Calculated properties

With r2SCAN+rVV10//rev-vdW-DF2, we obtain for atomic oxygen adsorbed as a layer on Cu(111) (surface cell area 0.9 nm²) (remark: the surface itself rearranges; at best metastable in rev-vdW-DF2; may be too high, as it was run without spin; may be far too high, as forms that rebuild the surface were set aside) a mean formation energy per adsorbate (10.0 per nm², against O2(g)) of -1.49 eV.

With rev-vdW-DF2, we obtain for an adlayer of EtCp on Ni/Si-terminated NiSi(111) (1.16 nm² cell) (remark: not checked against measurements; a forced packing, past saturation) a mean formation energy per adsorbate (5.2 per nm², against CH4(g) and H2(g)) of 6.86 eV.